DFT results

| Compound | Symmetry | System | Functional | Remark | Result |
|---|---|---|---|---|---|
| orthorhombic ZnGeN2 | Pna21 | (100) surface, 13.8 Å film | DFT-PBE | - | ionization energy 5.45 eV |
| Fe$_{2}$MnNi$_{7}$Pd$_{2}$ | No. 6 | - | SevenNet-l3i5 (machine-learned potential) | - | shear modulus (Hill average) 60.14 GPa; Young's modulus (Hill average) 161.5 GPa; Poisson's ratio (Hill average) 0.343 |
| GeSn | No. 216 | - | PET-MAD-S 1.6 (machine-learned potential) | - | volume 29.1 Å³/atom |
| CuBS2 | I-42d | (110) surface, 3.6 Å film | DFT-PBE | - | electron affinity 3.74 eV |
| Ir2PtNiSi4 | Pm | - | vdW-DF-C09 | - | density of states within about 0.4 eV of the Fermi level 0.213 states/eV per atom |
| (010) HfN$_{3}$TiZr surface | No. 44 | film thickness 9.0 Å | DFT-PBE | - | density of states within about 0.2 eV of the Fermi level 0.480 states/eV per atom |
| C$_{6}$Hf$_{3}$Nb$_{2}$Ta | No. 164 | neutral V$_\text{Hf}$ (site 2 of 2), calculated in a cell of 36 atoms | DFT-PBE | - | density of states within about 0.4 eV of the Fermi level 0.258 states/eV per atom |
| Rb4SrMgZn2F12 | I4/mmm | - | PET-MAD-S 1.6 (machine-learned potential) | - | energy of formation -3.23 eV/atom |
| Al$_{2}$AsIn$_{3}$P$_{4}$ | No. 8 | Zn$_\text{In}$ (site 2 of 3), sublattice concentration 1/9 | DFT-PBE | doubtful: it includes the strain energy of another functional's geometry | substitution energy 0.54 eV |
| MgO$_{8}$W$_{2}$Zn | No. 3 | - | B3LYP | - | calculated widest gap near the Fermi level 4.664 eV; calculated gap between filled and empty levels 4.664 eV |
| (110) MoSi$_{4}$W surface | No. 12 | film thickness 8.9 Å | DFT-PBEsol | - | mean distance to the nearest neighbour 2.541 Å; distance between the film's outermost nuclei 7.644 Å; shortest distance between two atoms 2.512 Å |
| Bi$_{2}$Cs | No. 227 | Sb$_\text{Bi}$, sublattice concentration 1/16 | DFT-PBE | doubtful | density of states within about 0.4 eV of the Fermi level 0.455 states/eV per atom |